Simulation summary

We ran PBEsol on GaIn₂ in I4/mmm, no. 139 and found that its formation enthalpy is 0.02 eV per atom. When HfO₄Ta in R3̄m, no. 166 is calculated with PW91 (remark: doubtful: it includes the strain energy of another functional's geometry), the formation enthalpy is -2.97 eV per atom. When AuSn2Sb2 in Aea2 is calculated with PBE+D3(BJ) (remark: doubtful: it includes the strain energy of another functional's geometry), the formation enthalpy is -0.03 eV per atom. When a freestanding sheet of NbS₄W in Cm, no. 8 (1L nanosheet) is calculated with optB86b-vdW (remark: doubtful: it includes the strain energy of another functional's geometry), the formation enthalpy is -1.02 eV per atom. We ran PBE on FeMnNiPdPt₄ in Amm2, no. 38 and found that its formation enthalpy is -0.26 eV per atom. We ran PBE+rVV10L on a freestanding sheet of Bi₄STe₅ (remark: doubtful: it includes the strain energy of another functional's geometry) and found that its formation enthalpy is -0.19 eV per atom. We ran PBEsol on As₂OSi₂ in Cmc2₁, no. 36 and found that its formation enthalpy is -0.69 eV per atom. We ran PBEsol on CaF2 in Pnma and found that its formation enthalpy is -3.90 eV per atom. Experimentally, CaF2 (Fm-3m) has a formation enthalpy of -1225.2 kJ/mol, or -4.2328 eV/atom (298 K). We ran rVV10 on rock-salt CHf (remark: doubtful: it includes the strain energy of another functional's geometry) and found that its formation enthalpy is -0.97 eV per atom. As measured, it has a formation enthalpy of -225.9 kJ/mol (cubic, 298 K). When Ge₃SiTi₂ in P2/c, no. 13 is calculated with PBEsol, the formation enthalpy is -0.54 eV per atom. We ran PBEsol+D3 on GeP₂Si in Cm, no. 8 (remark: doubtful: it includes the strain energy of another functional's geometry) and found that its formation enthalpy is -0.08 eV per atom. We ran LDA on Be₆Co₂FeMnZn₆ in I4̄2m, no. 121 and found that its formation enthalpy is -0.04 eV per atom.